DFT results

formula	space group	system	method	remark	result
BaSrTa2N2O4	Cm	-	r2SCAN meta-GGA	-	mean nearest-neighbour (NN) distance of strontium for a coordination number of 12 2.885 Å; mean nearest-neighbour (NN) distance of barium for a coordination number of 12 2.886 Å
In4AlP2As3(010) surface	Cm	4.2 Å thick film	DFT (PBEsol)	-	ionization potential 5.35 eV
ZrSnS3Se	Cm	2D slab, 1L	r²SCAN+D3(BJ)	doubtful	ionization potential 6.65 eV
MgLaAu4Zn2	R-3m	(10-10) surface, 3.9 Å film	DFT (PBEsol)	-	workfunction 4.15 eV
MoCo3Al2	P4/mmm	(110) surface, 9.7 Å film	DFT (PBEsol)	-	γ_surf 2.71 J m⁻²
CaY3(11-20) surface	P-6m2	5.4 Å thick film	HISS	doubtful: it includes the strain energy of another functional's geometry	γ_surf 0.86 J m⁻²
2H-NbS2	P6_3/mmc	carbon on the sulfur site (C_S), 1/16 substitution	r²SCAN+rVV10	-	ΔE_sub 2.88 eV
GeSi5	P-6m2	neutral silicon-on-germanium antisite (Si_Ge), 48-site supercell, μ_Si at the Si-rich limit	r2SCAN meta-GGA	-	E_form 0.13 eV
YTi2Co3	P4/mmm	(110) surface, 10.5 Å film	optB86b-vdW	doubtful: it includes the strain energy of another functional's geometry	γ_surf 1.77 J m⁻²
MgYPd5P2	P4/mmm	neutral palladium vacancy (V_Pd) (14-fold site), 36-atom supercell	HISS	-	near-Fermi-level density of states (DOS, window half-width ≈ 0.4 eV) 0.184 states/eV per atom
Ag3Cu2NiSn2	P-4m2	cobalt on the nickel site (Co_Ni), 1/4 substitution	BEEF-vdW	doubtful: it includes the strain energy of another functional's geometry	ΔE_sub 0.71 eV
MgCd6ZnSe8	I-4m2	neutral selenium vacancy (V_Se) (next to 3 Cd and 1 Mg), relative to the pure elements, supercell of 32 atoms	MACE-MPA-0 (machine-learned potential)	-	E_form 2.85 eV